Calculated properties

hybrid DFT (HSE06) predicts that the Sn-W pair (SnHf–WHf) in baddeleyite-type hafnium oxide (charge 0, spin 1, about C1 symmetry, nucleus: W with 7 O at 2.02 to 2.19 Å, part of the defect and with the most spin) (remark: transition-metal guests' couplings missed their lab check; the orbital term is left out, and may be large; the isotropic part lacks core polarization; in a test radical the isotropic part was over 25% off the all-electron value) has an axial ¹⁸³W hyperfine coupling b (A∥ = a + 2b) of -9.62 MHz.
DD-PBE0 on HSE06 geometries predicts that W incorporated on the Al sublattice (WAl) in wurtzite aluminum nitride (P63mc, No. 186) (charge -1, spin 2, about Cs symmetry, nucleus: W with 4 N at 2.03 to 2.17 Å, part of the defect and with the most spin) (remark: transition-metal guests' couplings missed their lab check; sensitive to the k-mesh; the orbital term is left out, and may be large; the isotropic part lacks core polarization) has an axial ¹⁸³W hyperfine coupling b (A∥ = a + 2b) of -10.8 MHz.